Simulation summary

Within PBEsol+D3, a sheet of GaAlSeS (P3m1) (4 layers) is found to have an average electron effective mass of 0.50 m₀.